According to r2SCAN, an O vacancy with added NH near the interface of amorphous SiO2 on amorphous InGaZnO4 (6.4 Å into the amorphous InGaZnO4 from interface 1) (remark: one site in one model; shallow levels aren't counted; the passivant doesn't stay bonded at the defect; a nearby site is lower; a lower state of another sort isn't counted; includes a wider rearrangement of the stack; a more oxidized form may be more stable) has an equilibrium charge state for E$_F$ = E$_{VBM}$ of a-InGaZnO$_4$ of 6 e.